DFT results

Sn₃SrBaO₈ (Cm) | AM05 (remark: doubtful: it includes the strain energy of another functional's geometry) | enthalpy of mixing ΔH_mix from the C2/m end members Ba₂Sn₃O₈ and Sr₂Sn₃O₈: 7.706 meV per atom